DFT results

At the DFT (r2SCAN) level, BaPtO3 [P63/mmc] shows a volume of 14.4 Å3/atom.

At the DFT (r2SCAN) level, MgMnAs [P4/nmm, #129] shows a volume of 17.3 Å3/atom.

According to DFT (r2SCAN), Sc4Fe2Si3B [Cm] has a ΔEf of -0.60 eV atom⁻¹.

At the DFT (r2SCAN) level, K₃SbS₂F₄ [C2, #5] shows a volume of 21.4 Å3/atom.